Calculations on a neutral In vacancy (site 3 of 6) in In6N5As [P3m1] (36-atom cell, from the pure elements) with DFT-PBEsol yield a defect formation energy of 4.95 eV. Calculations on a neutral Fe vacancy (next to 1 Co, 4 Fe and 3 Ni) in Fe6CoNi [R-3m] (32-atom cell, from the pure elements) with SevenNet-l3i5 (machine-learned potential) yield a defect formation energy of 1.38 eV. Calculations on a neutral W-on-Mn antisite (W_Mn) (site 4 of 4) in ordered W0.75Mo0.25Mn2 [P3m1, No. 156] (36-atom cell, from the pure elements) with hybrid DFT (HSE06) (remark: doubtful: it includes the strain energy of another functional's geometry) yield a defect formation energy of -1.37 eV. Calculations on a neutral P-on-As antisite (next to 3 Ga and 1 In) in In3Ga2P2As3 [Cm] (30-atom cell, from the pure elements) with MACE-MPA-0 (machine-learned potential) yield a defect formation energy of 0.00 eV. With DFT-PBEsol, we obtain for a neutral Pd monovacancy (V_Pd) (site 3 of 3) in As3GeLa2Pd4 [P-4m2, No. 115] (30-atom cell, from the pure elements) a defect formation energy of 1.53 eV. With DFT (LDA), we obtain for a neutral interstitial F atom (F_i) in HgMgSe3Zn [P3m1, No. 156] (24-atom cell, from the pure elements) a defect formation energy of -2.97 eV. Calculations on a neutral N vacancy (site 1 of 6) in Sc3In2GaN6 [Amm2] (24-atom cell, from the pure elements) with DFT (r2SCAN) yield a defect formation energy of 2.74 eV. Calculations on a neutral As monovacancy (V_As) in AsGaInN [Pmm2, No. 25] (32-atom cell, from the pure elements) with PET-OMAD-S (machine-learned potential) yield a defect formation energy of -0.37 eV. With MACE-MPA-0 (machine-learned potential), we obtain for a neutral Sn monovacancy (V_Sn) (site 2 of 2) in Se10Sn4Ta [P-3m1, No. 164] (45-atom cell, from the pure elements) (remark: doubtful: it includes the strain energy of another functional's geometry) a defect formation energy of 1.98 eV. Calculations on a neutral Al vacancy (site 2 of 3) in In3Al3N5P [Cm] (36-atom cell, from the pure elements) with DFT (LDA) (remark: doubtful: it includes the strain energy of another functional's geometry) yield a defect formation energy of 5.26 eV. With DFT (r2SCAN), we obtain for a neutral In monovacancy (V_In) in InNi5Te [P4/mmm, No. 123] (28-atom cell, from the pure elements) a defect formation energy of 2.58 eV. With hybrid DFT (HSE06), we obtain for a neutral Hg monovacancy (V_Hg) in BeGeHgSe4 [I-4, No. 82] (35-atom cell, from the pure elements) (remark: doubtful: it includes the strain energy of another functional's geometry) a defect formation energy of 3.05 eV.